First-principles data

At the DFT (PBEsol) level, Zn2AuBaSi (space group I4mm, No. 107) shows a c33 of 105.7 GPa, a c44 of 43.41 GPa, a Poisson's ratio (Hill) of 0.298, a v_L (polycrystal) of 3.877 km s⁻¹, an isotropic aggregate V_S of 2.080 km s⁻¹ and a Debye temperature from elastic constants of 251.8 K.